{"compound": "bare Al(111) surface", "system": "ordered monolayer of the thiol C7H8S (R-SH → RS* + ½ H2, R = benzyl), molecular coverage 4.84 nm⁻², 2 per periodic cell", "method": "rev-vdW-DF2", "remark": "this kind of calculation missed its lab check", "z_max(molecules) − z_max(uncoated surface), excluding H atoms [angstrom]": 7.4}
{"compound": "clean monoclinic ZrO2(001)", "system": "ordered monolayer of the amine C18H39N (R-NH2 → RNH2*, R = octadecyl), molecular coverage 2.48 nm⁻², 2 per periodic cell", "method": "rev-vdW-DF2", "remark": "this kind of calculation missed its lab check; includes a rearrangement of the surface", "z_max(molecules) − z_max(uncoated surface), excluding H atoms [angstrom]": 12.0}
{"compound": "bare Ni(111)", "system": "ordered monolayer of the carboxylic acid C11H5F17O2 (R-COOH → RCOO* + ½ H2, R = 1H,1H,2H,2H-perfluorodecyl), 2.4 molecules per nm², 1 per cell", "method": "rev-vdW-DF2", "remark": "this kind of calculation missed its lab check", "z_max(molecules) − z_max(uncoated surface), excluding H atoms [angstrom]": 11.0}
{"compound": "uncovered (110) surface of TiO2 with the rutile structure", "system": "ordered monolayer of the thiol C6H6S (R-SH → RS* + H*, R = phenyl, H* on a surface anion), molecular coverage 3.49 nm⁻², 2 per periodic cell", "method": "rev-vdW-DF2", "remark": "this kind of calculation missed its lab check; sensitive to the slab's thickness; protons moved, so the layer isn't quite the equation's product", "z_max(molecules) − z_max(uncoated surface), excluding H atoms [angstrom]": 4.4}
{"compound": "bare TiN(100)", "system": "ordered monolayer of the thiol C11H25NS (R-SH → RS* + ½ H2, R = 11-aminoundecyl), 3.2 molecules per nm², 2 per cell", "method": "rev-vdW-DF2", "remark": "this kind of calculation missed its lab check", "z_max(molecules) − z_max(uncoated surface), excluding H atoms [angstrom]": 10.2}
{"compound": "bare Rh(111) surface", "system": "ordered monolayer of the alkyne C14H26 (R-C≡CH → RCC* + ½ H2, R = dodecyl), molecular coverage 4.6 nm⁻², 2 per periodic cell", "method": "rev-vdW-DF2", "remark": "this kind of calculation missed its lab check", "z_max(molecules) − z_max(uncoated surface), excluding H atoms [angstrom]": 14.3}
{"compound": "hydroxylated α-Al2O3(0001), with 15.3 bridging OH per nm²", "system": "ordered monolayer of the aminosilane C15H35NOSi (O-H* + R-SiMe2(NMe2) → O-SiMe2R* + HNMe2, R = 11-hydroxyundecyl), 3.41 molecules per nm², 2 per cell", "method": "rev-vdW-DF2", "remark": "this kind of calculation missed its lab check", "z_max(molecules) − z_max(uncoated surface), excluding H atoms [angstrom]": 11.3}
{"compound": "bare NiAl(110) surface", "system": "ordered monolayer of the phosphonic acid C11H25O3P (R-PO(OH)2 → RPO3H* + ½ H2, R = undecyl), molecular coverage 3.46 nm⁻², 2 per periodic cell", "method": "rev-vdW-DF2", "remark": "this kind of calculation missed its lab check", "z_max(molecules) − z_max(uncoated surface), excluding H atoms [angstrom]": 12.8}